Calculated properties

* B2 FeCo(211) surface (Pm-3m): r²SCAN surface energy γ 2.92 J/m2
* Ca6Sn2O (Fm-3m), Ga interstitial (Ga_i): r2SCAN, against HSE06's band edges EC − ED 0.26 eV, acceptor ionization energy 0.40 eV, depth ΔE of the deepest defect level from the closer of Ec and Ev 0.26 eV
* NaCaSc3Te6 (C2): r2SCAN+rVV10 calculated band gap 0.78 eV
* CoSbSe(100) surface (P2_13), atoms: as cut: r2SCAN+rVV10 IE (semilocal DFT) 5.47 eV, CBM depth below vacuum (semi-local functional) 4.77 eV
* Ba8La15LuO32(11-20) surface (R-3m): r²SCAN surface energy γ 0.93 J/m2
* Mg4ZnSe5 (P2_1): r2SCAN+rVV10 enthalpy of formation -1.32 eV per atom
* Lu2Cu2Ga3 (Cmmm): r²SCAN volumetric mass density 9.39 g/cm3, decomposition energy ΔEd (compound minus competing phases) 123 meV per atom, energy of cohesion 3.99 eV per atom, density of states at the Fermi level 0.32 per eV per atom
* COF2 (P-42_1m): HSE calculated band gap 8.74 eV
* MgGa2GeN4(110) surface (Pmn2_1): r2SCAN+rVV10 IP 5.36 eV
* Cd2GeTe4 (I-4): HSE calculated smallest direct band-gap energy Eg,dir 1.28 eV, calculated band gap including spin-orbit coupling 0.99 eV
* Ba6MgHf(BO3)6 (R-3): HSE calculated smallest direct band-gap energy Eg,dir 6.40 eV
* AcSb (Fm-3m): r2SCAN+rVV10 net spin moment 0.00 μ_B/atom
* SrMoN2 (P63/mmc): r²SCAN shear modulus 138 GPa, tensile modulus 341 GPa
* B16TeSe15 (Cm): r2SCAN+D4 net spin moment 0.00 μ_B/atom
* Sc6Bi5Te (C2/m), neutral Te vacancy: r2SCAN+rVV10 vacancy-induced change in total magnetic moment 0.00 Bohr magnetons
* Sr6MgHf(BO3)6 (R-3): r²SCAN shear modulus 46 GPa, tensile modulus 117 GPa